Within DFT-r2SCAN, Ba3ZnSi3 [Imm2] is found to have a shear modulus of 25.2 GPa, a Young's modulus of 62.0 GPa, a Poisson ratio of 0.23, a density of 4.49 g/cm³, a hydrostatic bulk modulus of 37.9 GPa and a universal anisotropy index of 0.57.